Calculated properties

With r2SCAN+rVV10, we obtain for a surface Ti atom (bonded to 8 Si, and to F of the adsorbate; 0.1 Å above the adsorbate-free surface's top heavy atom) beside reacted CF2 (split into CF (on Si and Ti) and F (on Ti)) on clean C54 TiSi2(001) surface (coverage = 0.64/nm2) (remark: the thin slab distorts; the surface is metastable, as it has a lower form; other products may be lower) a length of the shortest titanium–silicon bond of 2.68 Å, a distance from Ti to its farthest bonded Si neighbor of 2.96 Å and a r(Ti_surf–F_ads) of 1.80 Å.